BN [F-43m], Ni on B's site, charge +1, spin 1, about Cs symmetry
functional: DD-PBE0 on HSE06 geometries
total spin population on the B atoms: 0.04 electrons
total spin population on the N atoms: 0.64 electrons
total spin population on the Ni atoms: 1.32 electrons

amorphous multicomponent oxide with In, Ga and Zn cations in a mole ratio of 2:1:2, Zn atom (bonded to 4 O; 3.55 Å from the defect) at an O vacancy holding two H (charge +2; as one H on metal and a hydroxyl; the missing O was bonded to 3 In and 1 Zn; nearest metals Zn at 1.9 Å, In at 2.1 Å, In at 2.2 Å, Ga at 3.7 Å and In at 3.8 Å)
functional: r2SCAN
remark: not checked against measurements; a learned potential made the glass; without the cell's charged background, about 0.2 eV higher per unit of positive charge; with the core hole its sign may differ
Zn 1s binding energy shift in the initial-state approximation, relative to the Zn mean in the pristine film: -0.23 eV
Zn 1s binding energy shift in the initial-state approximation, relative to the same atom without the defect: -0.20 eV

melt-quenched amorphous InGaZnO4 (quench rate 3 K/ps), In atom (neighbours O at 2.12, 2.17, 2.20, 2.22, 2.23 and 2.29 Å; nearest metal Ga at 3.03 Å; 4.52 Å from the defect) at an O vacancy with one H 2.8 Å away (charge 0; as H on metal; the missing O was bonded to 1 Ga and 3 Zn; the metals nearest to the vacant site are Zn at 1.9 Å, In at 2.2 Å, Zn at 2.6 Å, Zn at 2.7 Å and Zn at 3.1 Å)
functional: LAK on r²SCAN geometries
remark: a learned potential made the glass; it may ionize in a larger cell; this form is never the stable one in HSE06
integrated s spin density within the atom's PAW sphere: 0.003 electrons
p contribution to the atom's net spin in its projector augmented-wave (PAW) sphere: 0.000 electrons
d-projected spin population within the atomic PAW sphere: 0.000 electrons

α-Ga2O3 (R-3c) with Sb on 1.56% of the Ga sites (6.5×10²⁰ cm⁻³), periodic array of neutral dopants, at the undoped r2SCAN lattice, no spin-orbit coupling
functional: TASK on r²SCAN geometries
remark: not checked against measurements
calculated mean energy of the Sb s in-gap level relative to the valence band maximum: 2.82 eV
calculated Sb-s impurity band bottom relative to E_V: 2.77 eV
calculated E_top − E_VBM of the Sb s in-gap band: 2.83 eV
occupation of the in-gap Sb s state: 100 %
fraction of the Sb s level in the band gap residing on Sb: 35 %

BaF2 surface with (111) orientation, reaction Ba* + F* + HCOOH(g) → Ba(HCOO)* + HF(g) at a top Ba atom (originally bonded to 7 F), A = 1.48 nm² per surface cell
functional: HSE06-D3(BJ)//r²SCAN+rVV10
remark: not checked against measurements
energy change on ligand uptake: 0.17 eV

(101)-oriented alpha-cristobalite SiO2 with 4.9 Q3 Si-OH surface sites per nm², band of the O-H stretch of OH bonded to Sn (3 modes per cell) at the reacting site before the step Sn-O-H* + HfCl4 → Sn-O-HfCl3* + HCl (earlier: SnCl4 binds at O-H and loses Cl as HCl, then H2O replaces the grafted group's Cl with OH, releasing HCl (three times)), A_cell = 1.6 nm²
functional: r²SCAN+rVV10
remark: such values missed their lab check in r2SCAN+rVV10
ω_harm (intensity-weighted mean): 3785 1/cm
Morse-corrected vibrational frequency: 3600 1/cm
ν̃_harm with H replaced by ²H: 2755 1/cm

wurtzite AlN [P63mc], Pt on Al's site, charge +1, 2 unpaired electrons, no free-carrier scattering, 1e20 defects/cm³
functional: PBEsol (partly with r²SCAN force constants) + T-matrix and Boltzmann transport
remark: the same calculation in r2SCAN missed its lab check on dopants that give free carriers; the defect's scattering is probably a little low; leaves out scattering by the defect's spin or reorientation
mean inverse phonon lifetime at 2 THz from defect-induced force-constant changes alone: 1.5 ns⁻¹
mean inverse phonon lifetime at 3 THz from defect-induced force-constant changes alone: 12 ns⁻¹
mean inverse phonon lifetime at 4 THz from defect-induced force-constant changes alone: 100 ns⁻¹
mean inverse phonon lifetime at 6 THz from defect-induced force-constant changes alone: 170 ns⁻¹
mean inverse phonon lifetime at 8 THz from defect-induced force-constant changes alone: 110 ns⁻¹
mean inverse phonon lifetime at 12 THz from defect-induced force-constant changes alone: 94 ns⁻¹

monoclinic ZrO2 [P21/c], V_O-Ge_Zr pair, charge -1, spin 1/2, on the O site with 3 Zr at a mean 2.09 Å, about C1 symmetry, nucleus: Zr with 6 O at 2.03 to 2.19 Å, 3.5 Å from the atom with the most spin
functional: HSE06
remark: the isotropic part is numerically unsure by about 3 MHz; the isotropic part lacks core polarization
isotropic hyperfine parameter a for zirconium-91: -25.2 MHz

clean Co(0001), surface Co atom (bonded to 9 Co, and to N of the adsorbate; 0.2 Å above the adsorbate-free surface's top heavy atom; one of 3 alike) beside adsorbed atomic N, coverage 1.19 × 10¹⁴ cm⁻²
functional: r²SCAN ΔSCF on r²SCAN+rVV10 geometries
remark: its calibration, in a metal, may not carry over; about the mean of a spin-split line
BE(Co 2p3/2) relative to the Fermi edge with single-line experimental calibration: 778.52 eV

cyclo[CCHCHCHCH] adsorbed on Al/Cu-terminated η2-CuAl(001) (axes b < c < a)
functional: r²SCAN+rVV10//rev-vdW-DF2
remark: the same calculation in rev-vdW-DF2 missed its lab check
formation energy (reference species: CH4(g), H2(g)): 5.90 eV

otherwise H-terminated Si(110), band of the rock of SiH3 bonded to Ge (mixed with the rock of SiH3 bonded to Si; 2 modes per cell) at the reacting site after the step Si2H6(g) → SiH3* + SiH3* (at two bonded surface atoms (bare Si and bare Ge)), A_cell = 1.3 nm²
functional: r²SCAN+rVV10
remark: the product may have lower forms
share of the assigned vibration in the band: 68 %

otherwise clean Ge(001)-2×1 under −1.5% in-plane strain, reaction SiH2Cl* → SiHCl* + H* (decomposition of an adsorbed fragment; the group's H moves to a surface Ge atom that is three or more bonds from its site, and its Si atom bonds to a surface Ge atom that is two bonds from its site) at the two atoms of one dimer (Ge-SiH2Cl and Ge-Cl), lateral cell area of 2.48 nm²
functional: RPBE//r²SCAN+rVV10
remark: not checked against measurements; the reference surface relaxed to a lower form; the surface rearranged as it relaxed
ΔE_rxn, product at the best site found: -0.10 eV

Cl at the Σ19 symmetric tilt GB in fcc Cu with boundary plane (331) and tilt axis [1-10], 0.9 solutes per nm² of boundary
functional: r2SCAN
remark: this method missed its lab check
lowest segregation energy E_seg,min with respect to the most stable solute site in bulk Cu (negative if bound): -1.02 eV

amorphous oxide of Ga and Zn in the atomic ratio 1:2, O atom (bonded to 2 Ga and 1 Zn; 3.77 Å from the defect) at an O vacancy (charge +2; the missing O was bonded to 1 Ga and 3 Zn; nearest metals Zn at 2.3 Å, Zn at 2.4 Å, Zn at 2.7 Å, Ga at 3.0 Å and Ga at 3.5 Å)
functional: r2SCAN
remark: not checked against measurements; a learned potential made the glass; without the cell's charged background, about 0.2 eV higher per unit of positive charge; with the core hole its sign may differ
O 1s binding energy shift in the initial-state approximation, relative to the O mean in the pristine film: 0.25 eV
O 1s binding energy shift in the initial-state approximation, relative to the same atom without the defect: 0.14 eV

2H-WS2 (space group P63/mmc) with C replacing 2.08% of the S atoms (7.7×10²⁰ cm⁻³), layered bulk, neutral dopants in a periodic supercell, undoped r2SCAN+rVV10 lattice parameters, without SOC
functional: HSE06 on r²SCAN+rVV10 geometries
remark: not checked against measurements
K→H conduction valley energy at fraction 0.25 relative to the conduction band edge (undoped host): 0.123 eV
change on doping of the conduction-band valley energy at 0.25 from K to H relative to E_C: -0.097 eV

bare In0.5Ga0.5As(110) slab, etch step CHF3(g) → CHF2 (on 1 As) + F (on 1 Ga) (CHF3 breaking its C-F bond), 1.46 nm² slab model
functional: r²SCAN+rVV10
remark: its k-points omit Γ, so the gap may be too wide; the alloy is an ordered stand-in
HOMO level of the slab before the etch step (E_vac = 0): -5.39 eV
vacuum-aligned LUMO level of the starting slab: -3.75 eV

H interstitial near the Ge(001) interface with HfO2, 0.5 Å into the Ge from interface 2, the lower (001) face of Ge against HfO2, bonded to 1 O at charge +1, bonded to 1 O at charge -1
functional: HSE06
remark: one site in one model; the H stays a proton, with its electrons on the stack's own atoms; its depth differs with its charge; this method missed its lab check
U_eff (q = 0): -4.84 eV

t-HfO2, point defect Co_Hf
functional: HSE06
remark: less sure for a partly filled d or f shell; the host's gap may be too narrow; this method missed its lab check
transition level ε(5+/-) measured from the VBM: 1.56 eV
transition level ε(5+/-) measured down from the CBM: 4.78 eV
transition level ε(-/2-) measured from the VBM: 2.10 eV
transition level ε(-/2-) measured down from the CBM: 4.24 eV
transition level ε(2-/4-) measured from the VBM: 5.53 eV
transition level ε(2-/4-) measured down from the CBM: 0.81 eV

gaseous Ti(OiPr)4, name: tetraisopropoxotitanium (TTIP)
functional: G0W0@ωB97X-D3(BJ)//ωB97X-D3(BJ)
remark: not checked against measurements
negative of the energy of occupied level 1 relative to vacuum, counted from the highest, degenerate levels grouped: 9.6 eV
negative of the energy of occupied level 2 relative to vacuum, counted from the highest, degenerate levels grouped: 9.7 eV
negative of the energy of occupied level 3 relative to vacuum, counted from the highest, degenerate levels grouped: 10.4 eV
negative of the energy of occupied level 4 relative to vacuum, counted from the highest, degenerate levels grouped: 10.6 eV
negative of the energy of occupied level 5 relative to vacuum, counted from the highest, degenerate levels grouped: 10.9 eV
negative of the energy of occupied level 6 relative to vacuum, counted from the highest, degenerate levels grouped: 12.6 eV

Mo_Al point defect close to the interface of amorphous Al2O3 on amorphous InGaZnO4, 4-coordinated site (all O) in amorphous Al2O3, 0.6 Å away from interface 2
functional: HSE06
remark: one site in one model
net spin polarization N↑ − N↓ in charge state +2: 1 Bohr magnetons
nearest-neighbour distance of the Mo atom (Mo–O), q = +2: 1.751 Å
intrinsic atomic orbital (IAO) partial charge of Mo in charge state +2: 1.80 e
largest Hirshfeld-projected spin on any one atom, an Mo atom, charge state +2: 0.76 Bohr magnetons

amorphous Ga-Zn oxide (Ga:Zn = 1:5), O atom (bonded to 4 Zn; 3.10 Å from the defect) at interstitial H (charge -1; as a hydroxyl; nearest metals Zn at 2.2 Å, Zn at 2.3 Å, Zn at 2.3 Å, Zn at 2.4 Å and Zn at 2.5 Å)
functional: HSE06 on r²SCAN geometries
remark: such values missed their lab check; a learned potential made the glass; it may ionize in a larger cell; metals trap two of the electrons, and in HSE06 such forms are almost never as stable as charge +1
¹⁷O quadrupolar coupling constant C_Q: -1.35 MHz

adsorbate-free c(4×4)β GaAs(001), reaction SbH3(g) → SbH2* + H* (dissociative adsorption) at the two atoms of one dimer (bare As and bare As), for the centre dimer of a block in a cell of 1.28 nm²
functional: r²SCAN+rVV10
TS distance between the Sb and As atoms that become bonded: 3.16 Å
TS distance between the H and As atoms that become bonded: 1.55 Å
R(Sb-H) in the transition-state geometry, bond broken: 2.49 Å
lower bound on ν_imag at the transition state: 439 1/cm

beta-Ga2O3 [C2/m], V_Ga-Ca_Ga pair, occupying the Ga(4 O, mean 1.84 Å) and Ga(6 O, mean 2.00 Å) sites, net magnetization 2 μB in charge state +2 and 1 μB in charge state +1, metastable configuration in charge states +2 and +1
functional: HSE06
remark: one charge is never the lowest (negative U); the same atoms are lower as another defect; may be a broken-symmetry spin state; the carrier changes its orbital on the way; the host also self-traps holes; from an extrapolated curve; such barriers missed their lab check, and real ones can be far lower
classical thermal barrier for hole capture from the 1D configuration-coordinate model, starting charge state +1: 0.20 eV
Marcus barrier height for hole trapping at the defect with charge +1: 0.21 eV

Si (Fd-3m) with Be on 3.12% of the Si sites (1.5×10²¹ cm⁻³), periodic array of neutral dopants, at the undoped r2SCAN lattice, no spin-orbit coupling
functional: HSE06 on r²SCAN geometries
remark: not checked against measurements
Fermi level position below the valence band maximum of the undoped host at the same hole concentration with a jellium background: 0.614 eV

gas-phase ion-pair formation e⁻ + TaCl2(NMe2) → TaCl2⁻ + NMe2⁺ (rearranged) + e⁻
functional: CCSD(T)//ωB97X-D3(BJ)
remark: not checked against measurements; a ground state's spin is unsure
E_th (thermochemical, 0 K): 8.21 eV

amorphous In-Zn oxide (In:Zn = 1:5), Zn atom (bonded to 4 O; 2.35 Å from the defect) at interstitial H (charge +1; as a hydroxyl; nearest metals Zn at 2.4 Å, Zn at 2.4 Å, Zn at 2.5 Å, In at 2.7 Å and Zn at 2.7 Å)
functional: r2SCAN
remark: not checked against measurements; a learned potential made the glass; without the cell's charged background, about 0.2 eV higher per unit of positive charge; with the core hole its sign may differ
Zn 1s binding energy shift in the initial-state approximation, relative to the Zn mean in the pristine film: 0.08 eV
Zn 1s binding energy shift in the initial-state approximation, relative to the same atom without the defect: 0.21 eV

carbon outdiffusion at the molybdenum (100) surface, areal density 1.3 C atoms/nm², from the strongest binding site no more than 2.15 Å below the surface to the strongest one on it
functional: RPBE on rescaled rev-vdW-DF2 geometries
remark: the same calculation in rev-vdW-DF2 missed its lab check
overall barrier height excluding zero-point energy: 2.13 eV

zincite (ZnO), point defect Ru_Zn, net spin moment: 0 μB for charge +2, 1 μB for charge +1, metastable defect configuration for charge +1
functional: HSE06
generalised configuration coordinate offset ΔQ between the +2 and +1 charge states: 2.73 amu^½ Å
largest shift in atomic position between the relaxed +2 and +1 charge states: 0.23 Å

originally bare (1-102) face of alpha-Al2O3 after uptake of 0.8 HF molecules per square nanometer, A = 1.22 nm² per surface cell
functional: r²SCAN+rVV10
number of cleaved back bonds in the supercell: 0

added V atom in a-Ru50Zr50, relaxed from the largest voids, site-averaged
functional: r2SCAN
remark: a learned potential made the glass
Bader effective charge of V at the easiest hop's saddle, positive for electron loss: 0.46 e
Bader volume of V at the transition state of the easiest hop: 13.0 Å³
magnetic moment of V at the easiest hop's saddle: 0.5 Bohr magnetons
distance from V to its nearest atom at the easiest hop's saddle: 2.24 Å

ZrSi2 [Cmcm], point defect V_Si^{×}, rich limits from the elemental reference phases or the onset of spontaneous vacancy formation, neglecting secondary compound phases
functional: optB86b-vdW on r²SCAN geometries
remark: not checked against measurements
defect formation energy (Zr-rich): 0.02 eV
defect formation energy (Si-rich): 1.02 eV

gaseous Ta(O)H(OiPr)2, name: hydridodiisopropoxooxotantalum
functional: binary-encounter-Bethe (BEB) theory on G0W0 levels//ωB97X-D3(BJ)
remark: not checked against measurements
electron-impact total ionization cross section (TICS) at 100 eV: 26.6 Å²
electron-impact total ionization cross section (TICS) at 200 eV: 21.6 Å²
electron-impact total ionization cross section (TICS) at 500 eV: 12.9 Å²
electron-impact total ionization cross section (TICS) at 1000 eV: 7.87 Å²